[r2SCAN shifted to the HSE06 gap] CaNpVO6 (C2/c): optical absorption edge at 1 μm⁻¹ (direct transitions only) = 3.48 eV, theoretical absorption onset energy minus bandgap = 0.05 eV, optical absorption edge at 10 μm⁻¹ (direct transitions only) = 3.75 eV, direct optical absorption coefficient α at λ = 589 nm = 0.00 per μm, ideal solar cell efficiency η (thickness L = 0.5 μm, direct absorption) = 1.3 %
[r2SCAN+U+rVV10 shifted to the HSE06 gap] RbMnIBr2 (P21/m): optical absorption edge at 1 μm⁻¹ (direct transitions only) = 4.68 eV, theoretical absorption onset energy minus bandgap = 0.09 eV, optical absorption edge at 10 μm⁻¹ (direct transitions only) = 4.91 eV, direct optical absorption coefficient α at λ = 589 nm = 0.00 per μm, ideal solar cell efficiency η (thickness L = 0.5 μm, direct absorption) = 0.0 %
[r2SCAN shifted to the HSE06 gap] LiMg(SO4)F (P-1): optical absorption edge at 1 μm⁻¹ (direct transitions only) = 9.37 eV, theoretical absorption onset energy minus bandgap = 1.12 eV, optical absorption edge at 10 μm⁻¹ (direct transitions only) = 10.10 eV, direct optical absorption coefficient α at λ = 589 nm = 0.00 per μm, ideal solar cell efficiency η (thickness L = 0.5 μm, direct absorption) = 0.0 %
[r2SCAN shifted to the HSE06 gap] LaMoBO6 (P21): optical absorption edge at 1 μm⁻¹ (direct transitions only) = 5.38 eV, theoretical absorption onset energy minus bandgap = 0.27 eV, optical absorption edge at 10 μm⁻¹ (direct transitions only) = 5.55 eV, direct optical absorption coefficient α at λ = 589 nm = 0.00 per μm, ideal solar cell efficiency η (thickness L = 0.5 μm, direct absorption) = 0.0 %